Computed values

Formula	Symmetry	Case	Theory	Result
Sr3ReN4	Fmm2	-	linear response in PBEsol	λ_ep 0.67
PtB₂S₄	I4/m, tetragonal	temperature: 300	Boltzmann equation in PET-MAD, on a structure that the potential relaxed and DFT didn't	average κ_L at 300 K (MLIP, BTE) 45.33 W/m-K; BTE-calculated κ_latt in the direction of easiest heat flow at 300 K (ML interatomic potential) 53.68 W/m-K; smallest eigenvalue of κ_lat (ML potential, phonon BTE, T = 300 K) 41.15 W/m-K; MLIP-based Boltzmann-transport lattice thermal conductivity anisotropy (highest/lowest direction) at 300 K 1.30; average lattice thermal conductivity without isotope scattering at 300 K from the Boltzmann transport equation with a machine-learned interatomic potential 46.79 W/m-K; average phonon linewidth-to-frequency ratio at 300 K from the Boltzmann transport equation with a machine-learned interatomic potential 0.4 %
Ag₂KSbS₄	I-42m, tetragonal	-	r2SCAN+rVV10	formation energy -0.48 eV per atom
In₂Au₄Sr	I4/mmm, tetragonal	-	r²SCAN	formation energy -0.49 eV per atom
Na2MgNi3O8	C2/m	-	Boltzmann equation in r2SCAN+U	mean phonon thermal conductivity κ_ph at 300 K calculated using r2SCAN with a Hubbard U correction 10.7 W/m-K; coherence fraction κ_C/κ_L at 300 K (r2SCAN+U, BTE) 4 %; lowest directional κ_L at 300 K (r2SCAN+U, phonon BTE) 2.94 W/m-K; ratio of κ_ph along the most conductive direction to that along the least conductive (300 K, Boltzmann equation, r²SCAN+U) 4.97; mean fractional linewidth ⟨Γ/ω⟩ at T = 300 K from the r2SCAN+U phonon Boltzmann equation 1.2 %
AgYb	Pm-3m, cubic	-	GGA-PBE	formation energy -0.33 eV per atom
ThCr2Si2-type Co₂SmSi₂	-	-	PBEsol, harmonic	lowest Γ-point optical phonon frequency (PBEsol, negative if imaginary) 155 cm⁻¹; PBEsol maximum zone-center phonon frequency without the nonanalytic term 399 cm⁻¹; lowest cell-doubling zone-boundary phonon frequency from PBEsol (imaginary frequencies given as negative) 105 cm⁻¹; largest imaginary phonon frequency from PBEsol (shown as negative, 0 if none) 0 cm⁻¹; maximum phonon frequency (PBEsol) 399 cm⁻¹; average phonon frequency (PBEsol) 251 cm⁻¹
zinc phosphorus triselenide (Zn₂P₂Se₆)	P-31c, trigonal	-	r²SCAN	electron effective mass m* 0.21 m0